Compound  Space group  Case  Method  Result
K2LiAlH6  Fm-3m  at 3 GPa  DFT-LDA  frequency of the lowest Γ-point optical mode (negative values denote imaginary frequencies) 179.0 cm-1; average ε$_{∞}$ 3.900; long-wavelength refractive index n$_{∞}$ averaged over polarisation directions 1.975; birefringence (n$_{e}$ − n$_{o}$) 0.000
ordered Hg$_{0.5}$Zn$_{0.5}$Se  No. 8  at 2 GPa  PET-MAD-S 1.6 (machine-learned potential)  frequency of the lowest Γ-point optical mode (negative values denote imaginary frequencies) 16.82 cm-1